Computed values

formula & space group & system & functional & remark & result \\
\hline
the reaction MoO2I2(g) + 2 NH3(g) → Mo(s) + H2(g) + I2(g) + N2(g) + 2 H2O(g) & - & - & optB88-vdW//rev-vdW-DF2 & this method missed its lab check, putting depositions too far uphill & E$_{elec}$(products) − E$_{elec}$(reactants) 2.41 eV; Gibbs free energy change at 200 °C for gaseous reactants and products each at 1 bar 0.99 eV; Gibbs free energy change at 300 °C for gaseous reactants and products each at 1 bar 0.75 eV; Gibbs free energy change at 400 °C for gaseous reactants and products each at 1 bar 0.51 eV \\
gas-phase ligand exchange between Hf(CH$_{3}$)$_{3}$F and Al(CH$_{3}$)$_{3}$ to form Hf(CH$_{3}$)$_{4}$ and Al(CH$_{3}$)$_{2}$F & - & - & r2SCAN-D4//ωB97X-D3(BJ) & not checked against measurements & ΔH of reaction at 298 K 39.4 kJ mol⁻¹ \\
zinc-blende GaSb & F-43m & Fe on Ga's site, charge -1, 4 unpaired electrons, no free-carrier scattering, 1e20 defects/cm³ & r2SCAN + T-matrix and Boltzmann transport & this method missed its lab check on dopants that give free carriers; leaves out scattering by the defect's spin or reorientation & mean phonon-defect scattering rate at 0.5 THz (mass perturbation only) 0.00075 ns⁻¹; mean phonon-defect scattering rate at 1 THz (mass perturbation only) 0.017 ns⁻¹; mean phonon-defect scattering rate at 1.5 THz (mass perturbation only) 0.27 ns⁻¹; mean phonon-defect scattering rate at 2 THz (mass perturbation only) 1.0 ns⁻¹; mean phonon-defect scattering rate at 3 THz (mass perturbation only) 0.11 ns⁻¹ \\
the reaction NiCp2(g) + 5/16 (CH3)3CNH2(g) → Ni(s) + 35/16 CpH(g) + 5/16 HCN(g) & - & - & RPBE//rev-vdW-DF2 & this method missed its lab check, putting depositions too far uphill & E$_{elec}$(products) − E$_{elec}$(reactants) 0.23 eV; Gibbs free energy change at 200 °C for gaseous reactants and products each at 1 bar -0.75 eV; Gibbs free energy change at 300 °C for gaseous reactants and products each at 1 bar -0.93 eV; Gibbs free energy change at 400 °C for gaseous reactants and products each at 1 bar -1.10 eV \\